Calculated properties

crystal; symmetry; system; theory; result; measured
Cr7AgO12; Im-3; -; PBE+U; a-axis lattice constant 7.465 Å; -
Nb3WS8; Cmmm; at 6 GPa; r2SCAN meta-GGA; "a-axis lattice constant 8.335 Å; length of lattice vector b 8.368 Å; c-axis lattice parameter 6.539 Å; D_calc 5.236 g/cm3; mean nearest-neighbor separation 2.380 Å; mean distance between the sulfur site and the 3 closest atoms 2.404 Å"; -
Co4Hf4Si7; I4/mmm; -1% biaxial strain in the (001) plane; DFT (PBE); "a-axis lattice constant 12.73 Å; c-axis lattice parameter 5.069 Å; D_calc 9.274 g/cm3; mean nearest-neighbor separation 2.453 Å; shortest Si nearest-neighbour distance 2.342 Å; longest center-to-vertex distance in the Si coordination polyhedron 2.795 Å"; unstrained Co4Hf4Si7 (Co4Zr4Ge7 type, I4/mmm): a = 12.73, c = 5.02 Å
InGaAlN3; Cm; -; DFT (PBEsol); "a-axis lattice constant 12.11 Å; length of lattice vector b 3.264 Å; c-axis lattice parameter 7.785 Å; D_calc 5.672 g/cm3; mean nearest-neighbor separation 1.943 Å; lattice angle β of the conventional cell 105.3 °"; -